Calculated properties

Compound & System & Functional & Result \\
\hline
NaCl-type GaN with 4.17% Li and 8.33% Ti substitution on the cation sublattice & 0 GPa, Ga₄₂Ti₄Li₂N₄₈ quasirandom supercell, single configuration & r²SCAN+rVV10 & effective coordination number around Ga 5.9; mean interatomic distance from Ga to its bonded neighbors 2.101 Å; effective coordination number around Li 6.0; mean interatomic distance from Li to its bonded neighbors 2.212 Å; effective coordination number around Ti 5.8; mean interatomic distance from Ti to its bonded neighbors 2.076 Å \\
antipolar orthorhombic (Pbca) Hf₀.₅Zr₀.₅O₂ doped with 12.5 cat.% Ga, charge-compensated by oxygen vacancies on 3.12% of the O sites & epitaxial constraint: polar phase (001), biaxial strain -2%, orientation of lowest energy for this phase, 1 SQS, Hf₁₄Zr₁₄Ga₄O₆₂ & r²SCAN+rVV10 & effective coordination number around Ga 5.4; mean interatomic distance from Ga to its bonded neighbors 2.003 Å; effective coordination number around Hf 6.5; mean interatomic distance from Hf to its bonded neighbors 2.117 Å; effective coordination number around Zr 6.7; mean interatomic distance from Zr to its bonded neighbors 2.145 Å \\
NaCl-type GaN with 12.5% Ca and 12.5% Ge substitution on the cation sublattice & 0 GPa, Ga₃₆Ca₆Ge₆N₄₈ quasirandom supercell, single configuration & r²SCAN+rVV10 & effective coordination number around Ga 4.3; mean interatomic distance from Ga to its bonded neighbors 2.028 Å; effective coordination number around Ge 4.8; mean interatomic distance from Ge to its bonded neighbors 1.969 Å; effective coordination number around Ca 5.7; mean interatomic distance from Ca to its bonded neighbors 2.397 Å \\
GaN, layered hexagonal, buckling suppressed by constraint, cation-site dopants Mg (8.33%) and Si (8.33%) & on a wurtzite-phase (0001) template at -2% epitaxial strain, single quasirandom Ga₄₀Mg₄Si₄N₄₈ supercell & r²SCAN+rVV10 & effective coordination number around Ga 3.1; mean interatomic distance from Ga to its bonded neighbors 1.827 Å; effective coordination number around Mg 3.4; mean interatomic distance from Mg to its bonded neighbors 1.929 Å; effective coordination number around Si 3.4; mean interatomic distance from Si to its bonded neighbors 1.701 Å \\